First-principles data

MACE-MPA-0 (machine-learned potential) run on Co4Fe3Ni5 [P4/mmm] finished: wavenumber of the lowest-lying optical phonon at the Brillouin zone centre (negative if imaginary) = 101.9 cm^-1